| crystal | symmetry | system | method | remark | isotropic part of the ¹¹⁵In hyperfine interaction [MHz] | anisotropic ¹¹⁵In hyperfine interaction constant b (A∥ = a + 2b) [MHz] |
|---|---|---|---|---|---|---|
| InGaZnO4 | P2/m | Sn on In's site next to a vacancy of Zn, Ga and Zn ordered in rows, charge 0, spin 1/2, on the In site with 6 O at a mean 2.19 Å, about C1 symmetry, nucleus: In with 6 O at 2.13 to 2.24 Å, 3.3 Å from the atom with the most spin | HSE06 | this charge is never the stable one; the isotropic part lacks core polarization | -6.56 | 0.12 |
| c-indium oxide | - | chromium-for-indium substitution, charge +1, spin 1, on the In site with 6 O at a mean 2.19 Å, about C2 symmetry, nucleus: In with 6 O at 2.12 to 2.32 Å, 3.37 Å from the atom with the most spin, mean of 2 alike | DD-PBE0 on HSE06 geometries | the isotropic part lacks core polarization | 31.2 | 1.11 |